First-principles data

Formula  System  Functional  Remark  Number of contacts from film O to electrode Rh, normalized by interface area [per nm²]  Smallest interatomic separation between film-side O and electrode-side Rh [Å]  Interatomic distance averaged over O(film)···Rh(electrode) contacts [Å]  Number of contacts from film Zr to electrode Rh, normalized by interface area [per nm²]  Smallest interatomic separation between film-side Zr and electrode-side Rh [Å]  Interatomic distance averaged over Zr(film)···Rh(electrode) contacts [Å]
slab of Pca2_1 Hf₀.₅Zr₀.₅O₂(001) in contact on both sides with the (001) surface of short-circuited rhodium electrodes  8 cation planes thick, ordered alloy, fcc Rh strained to fit the film, abrupt single-domain model, polarization counted from cubic fluorite, at the interface that the polarization points away from  r2SCAN+rVV10  not checked against measurements; the electrode is strained by up to 6.2%; an electrode reconstructed  15.1  2.09  2.11  11.4  2.93  3.41